Simulation summary

* Ir2TlPb2 (P-3m1), +2.4% uniaxial strain along [0001], other dimensions held: PBEsol density of states at the Fermi level 0.334 states/eV per atom, energy relative to the unstrained cell 5.599 meV/atom, uniaxial stress, positive in tension 3.393 GPa
* ZrCrN2 (P4/mmm): PBE volume 10.9 Å³/atom
* La2ScLuO6 (Pm): PBEsol (remark: doubtful: it includes the strain energy of another functional's geometry) formation energy -3.45 eV/atom
* Ta3Co8Al (R3m), on the lattice of Ta3Ru8Al: PBEsol density of states within about 0.4 eV of the Fermi level 1.498 states/eV per atom, spin polarisation near the Fermi level -33.49 %, largest spin moment on one atom 1.568 μB
* NbH (I4/mmm), +0.75% biaxial strain in the (001) plane: PBEsol volume 9.9 Å³/atom
* ordered W0.5Mo0.5O3, 2D sheet, +1% biaxial strain in its plane: PBE (remark: doubtful) electron affinity 8.57 eV
* Hf3NbN4 (C2/m), -2.4% biaxial strain in the (010) plane: PBE density of states within about 0.2 eV of the Fermi level 0.326 states/eV per atom, energy relative to the unstrained cell 22.82 meV/atom, mean in-plane stress, positive in tension -13.44 GPa
* AuBiS2 (P3m1): PBEsol lattice constant a 4.175 Å, lattice constant c 6.892 Å, density 7.502 g/cm³, mean distance to the nearest neighbour 2.574 Å
* ordered Cd0.25Mg0.75Te (Cm): PBEsol transverse speed of sound in a polycrystal 1.645 km/s, elastic Debye temperature 170.8 K
* ZrS2, 2D sheet, +1.5% uniaxial strain along a shortest lattice vector, other dimensions held: HSE06 computed smallest direct gap 2.446 eV
* Hg4TeSe2S (P-42m): Stillinger-Weber (force field) volume 28.6 Å³/atom
* CdF2, sheet, +0.8% uniaxial strain along a shortest lattice vector: RPBE (remark: without LO-TO splitting) highest zone-center phonon 315 cm-1